Computed values

When an O vacancy with 2 H atoms added near the interface between orthorhombic Hf0.5Zr0.5O2(100) and amorphous SiO2 (within non-crystalline SiO2, 1.9 Å from interface no. 1) is calculated with TASK (remark: one site in one model; the passivant doesn't stay bonded at the defect; the same calculation in HSE06 missed its lab check), the trap level Et(+2/0) referenced to EV of orthorhombic Hf0.5Zr0.5O2 is 2.85 eV and the trap level Et(0/-2) referenced to EV of orthorhombic Hf0.5Zr0.5O2 is 4.32 eV. We ran HISS on an O vacancy with added N near the interface of orthorhombic Hf0.5Zr0.5O2(100) on amorphous Al2O3 (0.0 Å into the amorphous Al2O3 from interface 1) (remark: one site in one model; includes a wider rearrangement of the stack; the same calculation in HSE06 missed its lab check) and found that its trap level Et(+4/+2) referenced to EV of orthorhombic Hf0.5Zr0.5O2 is 2.19 eV.